| crystal | symmetry | system | functional | remark | result |
|---|---|---|---|---|---|
| CoAl | Pm-3m | free-standing 1.27 nm diameter [100] nanowire, 32 atoms per repeat, as Al16Co16, 300 K, current along the wire | r2SCAN on rescaled PBEsol geometries | not checked against measurements; another spin state competes | ballistic conductance G$_{b}$ 10.2 G₀; specific ballistic conductance G$_{b}$/A 0.619 ×10¹⁵ S/m²; conductance per unit cross section relative to bulk in the ballistic limit 1.49; CRTA conductivity divided by the bulk value at identical τ 1.36; ratio of majority-spin to total ballistic conductance 62 % |
| CHNH$_{2}$* dissociation to CNH$_{2}$* + H* at the (0001) surface of cobalt | - | - | r2SCAN+rVV10//rev-vdW-DF2 | the same calculation in rev-vdW-DF2 missed its lab check; the program warned about an electronic state | activation energy from the adsorbed reactant 0.25 eV |
| amorphous SiO$_{2}$ with 4.1 OH/nm² | - | reaction O-H* + Ru(dmpd)2 → O-Ru(dmpd)* + Hdmpd (Ru(dmpd)2 = bis(2,4-dimethylpentadienyl)ruthenium), cell footprint 1.45 nm², gas pressure set to 10 Pa | transition-state theory on HSE06-D3(BJ)//r2SCAN+rVV10 | r2SCAN+rVV10 missed its lab check on sticking probabilities; a higher saddle may lie on the way; a lower path may exist; one patch of a glass that a learned potential made; the saddle may be that of another motion; the slab has a lower form | log₁₀ of the net reaction rate per surface site (s⁻¹) at 150 °C, side reactions ignored -5.9; log₁₀ of the net reaction rate per surface site (s⁻¹) at 250 °C, side reactions ignored -4.2; log₁₀ of the net reaction rate per surface site (s⁻¹) at 350 °C, side reactions ignored -3.8; log₁₀ of the net reaction rate per surface site (s⁻¹) at 450 °C, side reactions ignored -3.4 |
| gaseous CoCp(CO)(NH3) | - | - | r2SCAN-D4//PBE0-D3(BJ) | a ground state's spin is unsure | ΔE$_{S}$–T (E$_{singlet}$ − E$_{triplet}$) -16.7 kJ/mol |
| a 5-layer stack of WS2 in AbA BcB AbA BaB CbC stacking | - | sites lettered from the bottom, anions in capitals | rev-vdW-DF2 | not checked against measurements | interlayer spacing between layers 1 and 2 from the bottom (nearest atomic planes) 3.051 angstrom; interlayer spacing between layers 2 and 3 from the bottom (nearest atomic planes) 3.050 angstrom; interlayer spacing between layers 3 and 4 from the bottom (nearest atomic planes) 3.055 angstrom; interlayer spacing between layers 4 and 5 from the bottom (nearest atomic planes) 3.051 angstrom |
| Si(110) surface with each topmost Si atom bonded to one H atom | - | etch step (*Si)(*SiH)2Si(OH) + H2O(g) → (*SiH)2Si(OH)2 + *SiH (H2O breaking the Si-Si back bond), A$_{cell}$ = 1.25 nm² | r2SCAN+rVV10 | - | final-state length of the newly formed Si–O bond 1.65 angstrom; final-state length of the newly formed Si–H bond 1.49 angstrom |
| InGaZnO$_{4}$ with an amorphous structure | - | O atom (bonded to 2 In and 2 Zn; 2.98 Å from the defect) at interstitial H (charge -1; as H on metal; nearest metals In at 1.9 Å, Zn at 2.1 Å, Ga at 2.1 Å, Zn at 2.3 Å and In at 3.1 Å) | LAK on r2SCAN geometries | such values missed their lab check; a learned potential made the glass; usually not the lowest form at this charge | ¹⁷O quadrupole coupling constant (C_Q) 1.80 MHz |
| reaction HfCl$_{4}$(C$_{2}$H$_{4}$)(g) + e⁻ → HfCl$_{3}$(C$_{2}$H$_{4}$)⁺(g) + Cl⁻(g) + e⁻ | - | - | B2GP-PLYP-D3(BJ)//ωB97X-D3(BJ) | not checked against measurements | E$_{th}$ (thermochemical, 0 K) 7.74 eV |
| amorphous-phase Si$_{4}$O$_{5}$N$_{2}$ | - | reaction Si-O + HF → Si-F + H-O of one molecule with one Si-O bond, single typical site: bond length 1.62 Å, Si under attack with 4 O neighbors, departing O with 2 Si neighbors and a bond angle of 131° | PBE0-D3(BJ) on r2SCAN+rVV10 geometries | the same calculation in r2SCAN+rVV10 missed its lab check on reaction energies; a learned potential made the glass | energy of reaction from the separated gas molecule and glass, negative when energetically favored 0.28 eV |
| 4-layer stack of BN in Ab Bc Ca Ab stacking | - | stacking written from the bottom layer up, anion sites capitalized, field D/ε0 applied normal to the layers, positive toward the top, no relaxation in the field, top vacuum referenced to bottom vacuum after subtracting the applied potential ramp | rev-vdW-DF2 | not checked against measurements | potential step at an applied field of 2 V/nm 2090.2 mV |
| amorphous In-Zn-O with In:Zn = 2:1 | - | O atom (bonded to 1 In and 3 Zn; 3.61 Å from the defect) at interstitial H (charge -1; as a hydroxyl; nearest metals Zn at 2.5 Å, Zn at 2.6 Å, In at 2.6 Å, In at 2.6 Å and In at 2.8 Å) | LAK on r2SCAN geometries | such values missed their lab check; a learned potential made the glass; it may ionize in a larger cell; metals trap two of the electrons, and in HSE06 such forms are almost never as stable as charge +1; includes a lasting rearrangement of the glass; the sign means little, as η is near 1 | ¹⁷O quadrupole coupling constant (C_Q) 1.61 MHz |
| slab model of the tetragonal HfO$_{2}$ (112) surface (P42/nmc, free-standing, 8 cation layers) | - | planes indexed in a 3.6 × 3.6 × 5.2 Å lattice, strained by -3% along both in-plane axes, bare surfaces | HSE06 on r2SCAN+rVV10 geometries | not checked against measurements | energy of the equally strained parent crystal relative to the unstrained bulk monoclinic (P21/c) phase 217.7 meV per cation |
| interstitial H near the interface of amorphous Al2O3 on amorphous InGaZn4O7 | - | 1.1 Å into the amorphous Al2O3 from interface 1, bonded to 1 O at charge +1, bonded to 1 Ga + 1 Zn at charge -1 | DFT-HSE06 | one site in one model; one charge is only metastable; its depth differs with its charge; this method missed its lab check; includes rebonding | 1D configuration coordinate offset ΔQ, charge states +1/-1 7.4 amu^½ Å |
| amorphous oxide with a metal composition of In:Ga:Zn = 4:1:1 | - | O atom (bonded to 4 In; 3.47 Å from the defect) at interstitial H (charge +1; as a hydroxyl; nearest metals In at 2.4 Å, In at 2.8 Å, In at 2.8 Å, In at 2.9 Å and Ga at 3.0 Å) | HSE06 on r2SCAN geometries | such values missed their lab check; a learned potential made the glass | ¹⁷O quadrupole coupling constant (C_Q) -2.03 MHz |
| slab model of the tetragonal ZrO$_{2}$ (112) surface (P42/nmc, free-standing, 8 cation layers) | - | Miller indices based on a 3.6 × 3.6 × 5.2 Å unit cell, relaxed in-plane lattice constants, areas taken before relaxation, unpassivated | r2SCAN+rVV10 | this method missed its lab check; the film left that phase as it relaxed, and what it became depends on the search | interlayer relaxation between cation layers 1 and 2 relative to the bulk (numbered from the surface, averaged over both faces) -11.7 %; interlayer relaxation between cation layers 2 and 3 relative to the bulk (numbered from the surface, averaged over both faces) 9.3 %; interlayer relaxation between cation layers 3 and 4 relative to the bulk (numbered from the surface, averaged over both faces) 9.1 %; interlayer relaxation between cation layers 4 and 5 relative to the bulk (numbered from the surface, averaged over both faces) 4.7 % |
| a-MoO$_{3}$ with 4.1 OH/nm² (Mo native oxide model) | - | tricarbonyl(trimethylenemethane)ruthenium adsorbed on a full inhibitor layer of 3-hexyne (bound by hexyne + H* → C6H11*; 2.7 per nm²), cell footprint 1.46 nm², gas pressure set to 10 Pa | transition-state theory on optB88-vdW//r2SCAN+rVV10 | not checked against measurements; one patch of a glass that a learned potential made; with estimated vibrations | log10 of the equilibrium fractional coverage by the intact molecule at 250 °C, ignoring reactions -7.7 |
| Nb + Sn system (two neutral atoms in free space) | - | lowest electronic state found, relative to the separated-atom limit | scalar-relativistic MP2 | not checked against measurements | energy relative to the separated atoms at R = 1.1 Å 155.9 eV; energy relative to the separated atoms at R = 1.2 Å 104.4 eV; energy relative to the separated atoms at R = 1.3 Å 69.97 eV; energy relative to the separated atoms at R = 1.4 Å 46.51 eV; energy relative to the separated atoms at R = 1.5 Å 30.52 eV; energy relative to the separated atoms at R = 1.6 Å 19.74 eV |
| Al(CH$_{3}$)$_{3}$Cl/IrAl(110) with mixed Al/Ir termination | - | - | rev-vdW-DF2 | - | Al–Cl bond distance in the adsorbate 2.42 angstrom |
| previously bare (111) facet of bixbyite-phase In$_{2}$O$_{3}$ on which O atoms at an areal density of 6.8 nm⁻² have each been replaced with 2 Br | - | reaction O(surface) + Br2(g) → 2 Br(surface) + 1/2 O2(g), 1.78 nm² slab cell | r2SCAN+rVV10 | not checked against measurements; a rebuilt layer, which a real surface needn't reach | average ΔE of reaction over the coverage range from zero to the present coverage -0.39 eV |
| BaCdGe | P63/mmc | r2SCAN structure | DFT-PBEsol | - | ρ₀λ product along a (constant mean free path approximation) 92.4 ×10⁻¹⁶ Ω m²; product of bulk resistivity and electron mean free path for current along c, with constant mean free path 241 ×10⁻¹⁶ Ω m²; ρλ (constant λ, from direction-averaged σ) 116 ×10⁻¹⁶ Ω m² |
| reaction Ru(acac)3(g) + 12 O2(g) → Ru(s) + 15 CO2(g) + 21/2 H2(g) | - | acac: acetylacetonate | rev-vdW-DF2 | this method missed its lab check, putting depositions too far uphill | ΔE$_{elec}$ of reaction -45.52 eV; Gibbs reaction energy at 200 °C, all gases at 1 bar each -54.44 eV; Gibbs reaction energy at 300 °C, all gases at 1 bar each -55.93 eV; Gibbs reaction energy at 400 °C, all gases at 1 bar each -57.45 eV |
| corundum (alumina) | - | interstitial cobalt atom, M$_{tot}$ = 1 μ_B at q = 0, M$_{tot}$ = 0 μ_B at q = -1 | DFT-r2SCAN | one charge is never the lowest (negative U); a lower electronic state was found; such energies were too low in their lab check | optical ionization energy (vertical) for electron detrapping from charge -1 2.84 eV; E$_{em}$ for hole capture at q = -1 (vertical, if radiative) 4.31 eV |
| a (111) superlattice of perovskite SrTiO3 and CaZrO3 | - | 3 and 1 cation planes in turn, stress-free, space group R3, pseudocubic axes a ≤ b ≤ c | DFT (LDA) | not checked against measurements; the cell is polar, so this may be a frozen ferroelectric's response; omits the quantum motion that keeps real SrTiO3 non-polar | ionic polarization calculated from formal charges 21.6 μC cm⁻² |
| wurtzite-type Al$_{0.67}$Sc$_{0.33}$N with gallium substituted on 8.33% of the cation sites | - | single-domain (0001) epitaxial film, +2% biaxial strain, alloy modeled by one Al$_{28}$Sc$_{16}$Ga$_{4}$N$_{48}$ SQS | DFT (LDA) | the same calculation in r2SCAN+rVV10 missed its lab check | piezoelectric strain coefficient d$_{33}$,f of a clamped thin film, normal to the film plane 25.16 pm/V |
| amorphous Ga-Zn-O with Ga:Zn = 1:2 | - | O atom (bonded to 1 Ga and 2 Zn; to 1 Ga and 3 Zn without the defect; 2.82 Å from the defect) at interstitial H (charge -1; as H on metal; nearest metals Ga at 1.5 Å, Zn at 2.2 Å, Zn at 2.3 Å, Zn at 2.9 Å and Zn at 3.4 Å) | HSE06 on r2SCAN geometries | such values missed their lab check; a learned potential made the glass; usually not the lowest form at this charge | ¹⁷O quadrupole coupling constant (C_Q) 4.69 MHz |
| ionizing collision of an electron with a free GeClBr$_{2}$ molecule producing GeClBr + Br⁺ + 2e | - | - | B2GP-PLYP-D3(BJ)//ωB97X-D3(BJ) | not checked against measurements | E$_{th}$ (thermochemical, 0 K) 13.12 eV |
| bare Mo(110) | - | C atom (bonded to H and 2 C) of intact adsorbed Pt(MeCp)Me3, coverage 0.89 per nm² | r2SCAN on r2SCAN+rVV10 geometries | partly dissociated, with a bond stretched by over 18% | atoms-in-molecules (AIM) charge on C in the ground state 0.01 e; Q$_{Bader}$ of C (final state, incl. core-hole charge) -1.22 e; adsorbate's uptake of Bader electrons in response to core ionisation (overstates the charge transfer) 0.78 |
| BCl$_{3}$ on hydroxylated β-Ga$_{2}$O$_{3}$(010) with 5.8 nm⁻² terminal and 5.8 nm⁻² bridging OH | - | molecular adsorbate, areal density 0.73 nm⁻² | r2SCAN+rVV10 | not checked against measurements; a bond of the surface opens | ΔE$_{ads}$ (negative means binding) -1.64 eV |
| amorphous indium gallium oxide (1:2 In:Ga) with one O replaced by F | - | O site originally coordinated by two Ga at 1.94 and 1.97 Å and one In at 2.19 Å | DD-PBE0 | a learned potential made the glass; not checked against measurements; one site in one model; includes a lasting rearrangement of the glass | transition level ε(1+/1-) measured down from the CBM -0.52 eV |
| single Na adatom on suspended graphene with one C vacancy, biaxially stretched by 6% | - | - | RPBE on r2SCAN+rVV10 geometries | the same calculation in r2SCAN+rVV10 missed its lab check | E$_{b}$ at the lowest-energy site, relative to the free atom (positive = bound) 2.23 eV; energy at the most stable site relative to an adatom on the pristine sheet -1.23 eV |
| amorphous In-Ga-Zn oxide (In:Ga:Zn = 1:3:2) | - | In atom (bonded to 5 O; 3.68 Å from the defect) at interstitial H (charge -1; as H on metal; nearest metals Ga at 1.6 Å, Ga at 2.5 Å, Zn at 2.8 Å, Zn at 2.9 Å and Zn at 3.4 Å) | DFT-r2SCAN | such values missed their lab check, which had only other elements; a learned potential made the glass; usually not the lowest form at this charge; includes a lasting rearrangement of the glass | ¹¹⁵In C_Q -316 MHz; EFG asymmetry parameter η 0.69 |
| monoclinic (P21/c) HfO2 with Sc on 6.25% of the cation sites and Nb on 6.25% of the cation sites | - | stress-free, one quasi-random Hf28Sc2Nb2O64 cell | DFT (LDA) | not checked against measurements | shortest pseudocubic lattice parameter 5.036 angstrom; intermediate-length cell edge in the pseudocubic setting 5.131 angstrom; longest cell edge in the pseudocubic setting 5.203 angstrom |